First-principles data

InGaSeTe (space group #160)
functional: r²SCAN+D3(BJ)
formation energy: -0.47 eV/atom

Ba₂HfTiO₆ (space group #225)
functional: RPBE
remark: doubtful: it includes the strain energy of another functional's geometry
formation energy: -2.98 eV/atom

WMo₃SeTe₇ (space group #156)
functional: rev-vdW-DF2
theoretical band gap: 0.45 eV

cubic perovskite lithium metaniobate
functional: MACE-MPA-0 (machine-learned potential)
formation energy: -2.46 eV/atom
experimental value: LiNbO3 (hexagonal, R3c): formation enthalpy -1365.2 kJ/mol (298 K)